* short-circuited W(110)/Hf₀.₅Zr₀.₅O₂(001)/W(110) capacitor with a polar Pca2_1 film, 8 cation planes thick, ordered alloy, bcc W strained to fit the film, abrupt single-domain model, polarization counted from cubic fluorite, with 1 O added for each outermost cation at its top interface: r2SCAN+rVV10 (remark: not checked against measurements) difference between the polarities in the two interfaces' mean electron barrier (polarized up minus down) -0.57 eV, energy difference between the polarities (polarized up minus down) -0.05 J/m², voltage on the top electrode that makes both polarities equally stable (to first order) 0.05 V
* elementary step RuO(C₆H₆)* + * → Ru(C₆H₆)* + O* on Ru(101̄5): harmonic transition-state theory on rev-vdW-DF2 (remark: this method missed its lab check on barriers; the barrier may be too low, as DFT didn't follow the whole path) log10 of the backward rate constant in s⁻¹ (300 °C, per site at unit coverages) 5.4
* underdense amorphous InGaZnO₄ of density 5.24 g/cm³, O atom (bonded to 1 In, 1 Ga and 1 Zn; 3.62 Å from the defect) at an O vacancy holding two H (charge 0; as two H on metals; the missing O was bonded to 2 In and 2 Zn; nearest metals Zn at 2.1 Å, In at 2.2 Å, Zn at 2.6 Å, In at 3.2 Å and Ga at 3.4 Å): r²SCAN (remark: not checked against measurements; a learned potential made the glass; includes a lasting rearrangement of the glass; with the core hole its sign may differ) initial-state O 1s binding-energy shift (relative to its element's mean in the defect-free film) -0.01 eV, initial-state O 1s binding-energy shift (relative to the same atom without the defect) -0.04 eV
* nitrogen at the Σ11 [11̄0](332) symmetrical tilt grain boundary in body-centered cubic molybdenum, at interstitial sites, 4.3 atoms nm⁻² of solute: r2SCAN + Landauer transport (remark: this method missed its lab check on pure metals' clean boundaries; may not be converged) specific resistance added to the clean boundary's 0.143 fΩ m², specific resistance 1.06 fΩ m², mean electron reflection probability 56.0 %, Landauer conductance per area 0.5298 ×10¹⁵ S/m²
* In-Ga-Zn oxide (amorphous, 1:1:4 metal atomic ratio), O atom (bonded to 4 Zn; 3.56 Å from the defect) at an O vacancy holding one H (charge +1; as H on metal; the missing O was bonded to 4 Zn; nearest metals Zn at 2.1 Å, Zn at 2.3 Å, Zn at 2.4 Å, Zn at 2.6 Å and Zn at 3.3 Å): r²SCAN (remark: not checked against measurements; a learned potential made the glass; includes a lasting rearrangement of the glass; without the cell's charged background, about 0.2 eV higher per unit of positive charge; with the core hole its sign may differ) initial-state O 1s binding-energy shift (relative to its element's mean in the defect-free film) 0.50 eV, initial-state O 1s binding-energy shift (relative to the same atom without the defect) 0.59 eV
* gas-phase dissociative ionization e⁻ + i-Si4H10 → SiH(SiH3)2 + SiH3⁺ + 2 e⁻: r2SCAN-D4//ωB97X-D3(BJ) (remark: not checked against measurements) thermochemical threshold energy at 0 K 11.26 eV
* P21/c monoclinic phase of ZrO₂ with Ga dopants on 12.5% of cation sites and Nb co-dopants on 12.5%, no applied stress, one SQS realization with cell contents Zr₂₄Ga₄Nb₄O₆₄: PBEsol (remark: not checked against measurements) shortest edge of the pseudocubic cell 5.077 Å, middle edge of the pseudocubic cell 5.120 Å, longest edge of the pseudocubic cell 5.304 Å
* H-terminated Si(100)-(2×1), one H per surface dimer atom, reaction [C4H10O3P]* + Ru(tmm)(CO)3 → [C4H10O3P]Ru(tmm)(CO)2* + CO (Ru(tmm)(CO)3 = tricarbonyl(trimethylenemethane)ruthenium) at a full inhibitor layer of butylphosphonic acid (bound by BuPO3H2 + H* → PC4H10O3* + H2; 5.1 per nm²), less one molecule per cell,, 10 Pa gas pressure, 1.18 nm² cell: transition-state theory on rev-vdW-DF2//r2SCAN+rVV10 (remark: not checked against measurements; from a constrained structure, not a true saddle; with estimated vibrations) Arrhenius activation energy of the reaction from the adsorbed state (250 °C) 2.38 eV, log10 of the rate constant of the reaction from the adsorbed state in s⁻¹ (250 °C) -8.5, log10 of the reverse rate constant in s⁻¹ (250 °C) 10.8, log10 of the reaction probability per collision (250 °C) -22.3
* In-Ga-Zn oxide (amorphous, 3:1:1 metal atomic ratio), In atom (with a share of the trapped electrons; neighbours O at 2.15, 2.19, 2.27 and 2.31 Å; nearest metal In at 2.78 Å; 1.77 Å from the defect) at an O vacancy holding one H (charge -1; as H on metal; the missing O was bonded to 3 In; nearest metals In at 1.8 Å, In at 2.0 Å, In at 2.5 Å, Zn at 2.6 Å and In at 3.6 Å): r²SCAN (remark: a learned potential made the glass; metals trap two of the electrons, and in HSE06 such forms are almost never as stable as charge +1) gain of s electrons in the atom's sphere (relative to the same atom without the defect) 0.12
* TiN (100), bare, reaction SiH3(NSi2H6) → SiH2(NSi2H6)* + H*, 1.16 nm² supercell: rev-vdW-DF2//r2SCAN+rVV10 (remark: not checked against measurements) reaction energy (from the separated reactants to the adsorbed products) -0.83 eV
* non-crystalline In-Ga oxide of metal composition In:Ga = 1:5, O atom (bonded to 2 In and 1 Ga; 1.73 Å from the defect) at interstitial H (charge +1; as a hydroxyl; nearest metals Ga at 2.3 Å, Ga at 2.4 Å, Ga at 2.5 Å, In at 3.1 Å and In at 3.2 Å): HSE06 on r2SCAN geometries (remark: such values missed their lab check; a learned potential made the glass) quadrupole coupling C_Q of ¹⁷O -4.51 MHz
* an O vacancy in amorphous In-Ga-Zn oxide (In:Ga:Zn = 5:1:3), mean over O sites bonded to 2 In + 2 Zn: r²SCAN (remark: a learned potential made the glass; not checked against measurements) energy relative to the average O site (charge +2) -0.01 eV